First-principles data

We ran r2SCAN+rVV10 on NiGe3P4 (space group P-43m) and found that its heat of formation is -0.16 eV per atom.
We ran r2SCAN meta-GGA on Li5NCl2 (space group R-3m) and found that its heat of formation is -1.27 eV per atom.
When ZnCuGeSi2As5 (space group P1) is calculated with HSE06 hybrid DFT, the heat of formation is -0.15 eV per atom.
When Mg2Ca2GeSi (space group P4mm) is calculated with r2SCAN meta-GGA, the heat of formation is -0.56 eV per atom.
We ran r2SCAN+rVV10 on AuCs2F (space group Cmcm) and found that its heat of formation is -1.58 eV per atom.
When Cd2NbS2 (space group R3m) is calculated with r2SCAN+rVV10, the heat of formation is -0.79 eV per atom.
When TaNa2H5 (space group R-3m) is calculated with r2SCAN meta-GGA, the heat of formation is -0.19 eV per atom.
We ran r2SCAN meta-GGA on NbRaO3 (space group R-3m) and found that its heat of formation is -2.98 eV per atom.
When BaMgSbF (space group P4/nmm) is calculated with r2SCAN+rVV10, the heat of formation is -2.22 eV per atom.
We ran r2SCAN meta-GGA on ZnCdSrO3 (space group Cmcm) and found that its heat of formation is -1.85 eV per atom.
We ran r2SCAN+rVV10 on AlLiCs2As2 (space group Ibam) and found that its heat of formation is -0.80 eV per atom.
We ran r2SCAN+rVV10 on NaMgPO4 (space group I-4) and found that its heat of formation is -2.65 eV per atom.